We ran transition-state theory on rev-vdW-DF2//r2SCAN+rVV10 on SiCl4 adsorbed on non-crystalline HfO2 with 6.7 surface OH groups per square nanometer (surface cell area 1.19 nm², p = 10 Pa) (remark: not checked against measurements; one patch of a glass that a learned potential made) and found that its log10 of the equilibrium fractional coverage of the molecular (non-dissociated) precursor state at 250 °C, ignoring its reactions is -3.9.

When the reaction Ru(tmm)(CO)3 → Ru(tmm)(CO)2* + CO* (Ru(tmm)(CO)3 = tricarbonyl(trimethylenemethane)ruthenium) at a full inhibitor layer of butylamine (bound by BuNH2 → C4H10N* + ½ H2; 2.5 per nm²) on clean (0001) surface of ruthenium (1.57 nm² surface unit cell) is calculated with rev-vdW-DF2//r2SCAN+rVV10 (remark: not checked against measurements; the inhibitors move aside, over an unknown barrier), the ΔE_rxn (separated reactants → adsorbed products) is -2.91 eV.

When the reaction Si2Cl6 → Si2Cl5* + Cl* at a full inhibitor layer of aniline (bound by aniline → C6H6N* + ½ H2; 2.7 per nm²) on clean (110) surface of tungsten (1.48 nm² surface unit cell) is calculated with optB88-vdW//r2SCAN+rVV10 (remark: not checked against measurements; the inhibitors move aside, over an unknown barrier), the ΔE_rxn (separated reactants → adsorbed products) is -0.82 eV.

We ran transition-state theory on r2SCAN+rVV10 on the reaction [C2H5S]* + Ru(EtCp)2 → EtCp* + [C2H5S]Ru(EtCp) (Ru(EtCp)2 = bis(ethylcyclopentadienyl)ruthenium) at a full inhibitor layer of ethanethiol (bound by EtSH → C2H5S* + ½ H2; 5.0 per nm²) on bare TiN(100) (1.78 nm² cell, gas at 10 Pa) (remark: not checked against measurements; a higher saddle may lie on the way; no saddle was found; the products lie above the transition state; with estimated vibrations) and found that its log10 of the reaction probability per surface collision at 250 °C is -37.1.

When the reaction [C7H5O2]* + HfCl4 → Cl* + [C7H5O2]HfCl3* at a full inhibitor layer of benzoic acid (bound by PhCOOH → C7H5O2* + ½ H2; 5.4 per nm²) on bare Cu(111) (1.48 nm² cell, gas at 10 Pa) is calculated with transition-state theory on rev-vdW-DF2//r2SCAN+rVV10 (remark: not checked against measurements; a chelated product may be lower; an inhibitor lifts off the surface, over an unknown barrier; from a constrained structure, not a true saddle; includes a rearrangement of the surface; the top may be a constrained point on the way into the layer; with estimated vibrations), the log10 of the reverse rate constant in s⁻¹ at 250 °C is -5.2.

When the reaction Ru(dmpd)* + H2 → RuH* + Hdmpd on methylated amorphous SiO2 (a model of SiOCH), with 2.8 Si-CH3 and 1.4 OH per nm², carrying the product of O-H* + Ru(dmpd)2 → O-Ru(dmpd)* + Hdmpd (1.45 nm² cell) is calculated with optB88-vdW//r2SCAN+rVV10 (remark: not checked against measurements; a spin crossing wasn't calculated; one patch of a glass that a learned potential made; the precursor's own reaction is doubtful; the slab may have a lower form), the transition-state energy relative to the adsorbed state is 0.32 eV and the TS energy relative to separated reactants is -0.18 eV.